First-principles data

Crystal  Symmetry  System  Method  Result
Sn3GeSi2N8  Imm2  -0.8% biaxial strain in the (010) plane  DFT-PBEsol  maximum distance from Si to its first-shell neighbors 2.031 Å; lattice strain perpendicular to the (010) planes 0.435 %
TiPtSi  Pnma, No. 62  -2% equibiaxial strain in (010)  DFT-PBEsol  maximum distance from Si to its first-shell neighbors 2.754 Å; lattice strain perpendicular to the (010) planes 1.976 %
PdNi3Ge2Si2  Pm  +1% uniaxial strain along [001]  DFT-PBEsol  maximum distance from Si to its first-shell neighbors 2.827 Å; mean transverse strain ε_trans -0.366 %
Si2As3PO14  P1  +1% biaxial strain in the (001) plane  DFT-PBEsol  maximum distance from Si to its first-shell neighbors 1.827 Å; lattice strain perpendicular to the (001) planes -0.662 %